Calculated properties

Compound; Symmetry; Functional; Result
In4P2AsSb; No. 115; PET-OMat-S (machine-learned potential); "elastic constant C44 32.77 GPa; Hill-averaged Poisson ratio 0.279; empirically predicted hardness HV 3.729 GPa; polycrystalline longitudinal sound velocity 4.004 km/s; polycrystalline transverse sound velocity 2.216 km/s; Debye temperature ΘD from the average sound velocity 237.5 K"
Nb3MoC2N2; No. 123; PET-OMat-S (machine-learned potential); "elastic constant C44 84.59 GPa; Hill-averaged Poisson ratio 0.315; polycrystalline longitudinal sound velocity 7.646 km/s; polycrystalline transverse sound velocity 3.974 km/s; Debye temperature ΘD from the average sound velocity 595.5 K"
lanthanum palladium arsenide LaPdAs; No. 216; AM05; "elastic constant C44 20.70 GPa; Hill-averaged Poisson ratio 0.370; polycrystalline longitudinal sound velocity 4.102 km/s; polycrystalline transverse sound velocity 1.865 km/s; Debye temperature ΘD from the average sound velocity 219.1 K"
Lu-Cu-Al compound Lu2CuAl3; No. 156; MACE-MPA-0 (machine-learned potential); "elastic constant C44 58.37 GPa; Hill-averaged Poisson ratio 0.225; polycrystalline longitudinal sound velocity 4.673 km/s; polycrystalline transverse sound velocity 2.784 km/s; Debye temperature ΘD from the average sound velocity 342.3 K"